{"formula": "hexagonal niobium disilicide (NbSi2)", "sg": "P6222, no. 180", "case": "vacancies created by randomly removing Nb atoms, 5.8 per 100 lattice sites, or 17% of the Nb sites", "xc": "PBEsol", "crystal density [g cm⁻³]": 5.19, "volume change relative to the perfect crystal with the same number of lattice sites (uncertainty at least 0.5 percentage points) [%]": -1.9}
{"formula": "Sc-doped wurtzite AlN with Sc on 12.5% of cation sites", "case": "stress-free, one quasi-random Al42Sc6N48 cell", "xc": "r2SCAN+rVV10", "crystal density [g cm⁻³]": 3.324, "effective polar phonon frequency for E ⊥ c [cm⁻¹]": 652, "effective polar phonon frequency parallel to c [cm⁻¹]": 573}
{"formula": "wz-Al0.75Sc0.25N:Zn,Si with 2.08% Zn and 2.08% Si as percentages of all cation sites", "case": "stress-free, one quasi-random Al34Sc12SiZnN48 cell", "xc": "r2SCAN+rVV10", "crystal density [g cm⁻³]": 3.426, "effective polar phonon frequency for E ⊥ c [cm⁻¹]": 623, "effective polar phonon frequency parallel to c [cm⁻¹]": 520}
{"formula": "Sr-W co-doped m-ZrO2 (P21/c), 3.12 cat% Sr and 3.12 cat% W", "case": "stress-free, one quasi-random Zr30SrWO64 cell", "xc": "r2SCAN+rVV10", "crystal density [g cm⁻³]": 5.956, "effective phonon frequency of the polar modes [cm⁻¹]": 339}
{"formula": "polar orthorhombic (Pca21) ZrO2 with Be on 3.12% of the cation sites and compensating vacancies on 1.56% of the O sites", "case": "(111) film at 0% biaxial strain, one quasi-random Zr31BeO63 cell", "xc": "r2SCAN+rVV10", "crystal density [g cm⁻³]": 5.887, "effective phonon frequency of the polar modes [cm⁻¹]": 301}
{"formula": "Ge-doped tetragonal ZrO2 (P42/nmc) with 25% of the cation sites substituted", "case": "stress-free, one quasi-random Zr24Ge8O64 cell", "xc": "r2SCAN+rVV10", "remark": "the tetragonal cell is distorted, and is tetragonal only on average", "crystal density [g cm⁻³]": 5.934, "effective phonon frequency of the polar modes [cm⁻¹]": 259}
{"formula": "polar orthorhombic (Pca21) Hf0.5Zr0.5O2 with Gd on 6.25% of the cation sites and compensating vacancies on 1.56% of the O sites", "case": "(111) film at -1% biaxial strain, one quasi-random Hf15Zr15Gd2O63 cell", "xc": "r2SCAN+rVV10", "crystal density [g cm⁻³]": 8.293, "effective phonon frequency of the polar modes [cm⁻¹]": 308}
{"formula": "polar orthorhombic (Pca21) Hf0.5Zr0.5O2 with Gd on 12.5% of the cation sites and compensating vacancies on 3.12% of the O sites", "case": "(111) film at +2% biaxial strain, one quasi-random Hf14Zr14Gd4O62 cell", "xc": "r2SCAN+rVV10", "remark": "the polar phase is strongly distorted", "crystal density [g cm⁻³]": 7.999, "effective phonon frequency of the polar modes [cm⁻¹]": 236}
{"formula": "cubic tantalum monocarbide (TaC)", "sg": "Fm-3m, no. 225", "case": "Si randomly substituted for Ta, 12.0 per 100 lattice sites, or 24% of the Ta sites", "xc": "PBEsol", "crystal density [g cm⁻³]": 12.4, "volume change relative to the perfect crystal with the same number of lattice sites (uncertainty at least 0.5 percentage points) [%]": -4.3}
{"formula": "solid Rh(cod)(C5H5)", "case": "molecular crystal, space group P21/c, 4 formula units per primitive cell, hypothetical packing copied from the Co analogue", "xc": "rev-vdW-DF2", "calculated density [g cm⁻³]": 1.766, "lattice parameter along the unique axis [Å]": 7.580, "lowest zone-center optical phonon frequency [cm⁻¹]": 39}
{"formula": "solid Ga(C2H6Se)Cl3 (C2H6Se has SMILES C[Se]C)", "case": "molecular crystal, space group Pbcm, 4 formula units per primitive cell", "xc": "rev-vdW-DF2", "calculated density [g cm⁻³]": 2.340, "shortest unit-cell edge [Å]": 6.185, "second-largest lattice constant [Å]": 10.369, "length of the longest crystallographic axis [Å]": 12.621, "lowest zone-center optical phonon frequency [cm⁻¹]": 12}
{"formula": "solid Cu2(C5H10NSe2)4 (C5H10NSe2 has SMILES CCN(CC)C(=[Se])[Se-])", "case": "molecular crystal, space group P21/c, 2 formula units per primitive cell", "xc": "rev-vdW-DF2", "calculated density [g cm⁻³]": 2.233, "lattice parameter along the unique axis [Å]": 10.840}
{"formula": "In-doped m-HfO2 (P21/c), 18.8 cat% In, with 4.69% compensating O vacancies", "case": "stress-free, one quasi-random Hf26In6O61 cell", "xc": "r2SCAN+rVV10", "crystal density [g cm⁻³]": 9.432, "effective phonon frequency of the polar modes [cm⁻¹]": 340}
{"formula": "polar orthorhombic (Pca21) ZrO2 with Ca on 3.12% of the cation sites and compensating vacancies on 1.56% of the O sites", "case": "(111) film at +2% biaxial strain, one quasi-random Zr31CaO63 cell", "xc": "r2SCAN+rVV10", "crystal density [g cm⁻³]": 5.779, "effective phonon frequency of the polar modes [cm⁻¹]": 278}
{"formula": "wurtzite Al0.67Sc0.33N with P on 4.17% of the anion sites", "case": "stress-free, one quasi-random Al32Sc16P2N46 cell", "xc": "r2SCAN+rVV10", "crystal density [g cm⁻³]": 3.347, "effective polar phonon frequency for E ⊥ c [cm⁻¹]": 593, "effective polar phonon frequency parallel to c [cm⁻¹]": 496}
{"formula": "tetragonal titanium trialuminide (Al3Ti)", "sg": "I4/mmm, no. 139", "case": "disorder due to antisite defects, D022 structure, long-range order parameter 0.00, where 1 is ordered and 0 random", "xc": "PBEsol", "remark": "a cell changed shape, which a film might not allow", "crystal density [g cm⁻³]": 3.34, "volume change relative to the perfect crystal with the same number of lattice sites (uncertainty at least 0.5 percentage points) [%]": 2.9}
{"formula": "cubic tantalum mononitride (TaN)", "sg": "Fm-3m, no. 225", "case": "O randomly substituted for N, 12.0 per 100 lattice sites, or 24% of the N sites", "xc": "PBEsol", "remark": "the perfect host distorts too; the lattice partly rebuilt itself on relaxing; a cell changed shape, which a film might not allow", "crystal density [g cm⁻³]": 14.7, "volume change relative to the perfect crystal with the same number of lattice sites (uncertainty at least 0.5 percentage points) [%]": 5.1}
{"formula": "tetragonal dimolybdenum nitride (Mo2N)", "sg": "I41/amd, no. 141", "case": "Si randomly substituted for Mo, 3.1 per 100 lattice sites, or 5% of the Mo sites", "xc": "PBEsol", "remark": "the perfect host distorts too; even the perfect host changes shape in PBEsol, so it may not keep this structure", "crystal density [g cm⁻³]": 9.39, "volume change relative to the perfect crystal with the same number of lattice sites (uncertainty at least 0.5 percentage points) [%]": -1.0}
{"formula": "P42/nmc-phase HfO2 whose cation sites are 6.25% Sc and whose anion sites are 3.12% F", "case": "stress-free, one quasi-random Hf30Sc2O62F2 cell", "xc": "r2SCAN+rVV10", "crystal density [g cm⁻³]": 10.156, "effective phonon frequency of the polar modes [cm⁻¹]": 156}
{"formula": "polar orthorhombic (Pca21) HfO2 with Ni on 3.12% of the cation sites and compensating vacancies on 1.56% of the O sites", "case": "stress-free, one quasi-random Hf31NiO63 cell", "xc": "r2SCAN+rVV10", "crystal density [g cm⁻³]": 10.339, "effective phonon frequency of the polar modes [cm⁻¹]": 311}
{"formula": "Sc-doped wurtzite AlN with Sc on 25% of cation sites", "case": "(0001) film at +2% biaxial strain, one quasi-random Al36Sc12N48 cell", "xc": "r2SCAN+rVV10", "crystal density [g cm⁻³]": 3.309, "effective polar phonon frequency for E ⊥ c [cm⁻¹]": 604, "effective polar phonon frequency parallel to c [cm⁻¹]": 479}
{"formula": "cubic rhodium aluminide (RhAl)", "sg": "Pm-3m, no. 221", "case": "randomly distributed C interstitials, 11.8 per 100 lattice sites", "xc": "PBEsol", "remark": "a cell changed shape, which a film might not allow; not fully relaxed", "crystal density [g cm⁻³]": 7.70, "volume change relative to the perfect crystal with the same number of lattice sites (uncertainty at least 0.5 percentage points) [%]": 9.1}
{"formula": "t-Hf0.5Zr0.5O2:Sm (P42/nmc) with 12.5% Sm on the cation sublattice and 3.12% charge-compensating V_O on the O sublattice", "case": "stress-free, one quasi-random Hf14Zr14Sm4O62 cell", "xc": "r2SCAN+rVV10", "remark": "the tetragonal cell is distorted, and is tetragonal only on average; nearer to cubic than to tetragonal", "crystal density [g cm⁻³]": 8.196, "effective phonon frequency of the polar modes [cm⁻¹]": 252}
{"formula": "amorphous MgSiO3", "xc": "r2SCAN+rVV10", "remark": "a learned potential made the glass", "volumetric mass density [g cm⁻³]": 2.81}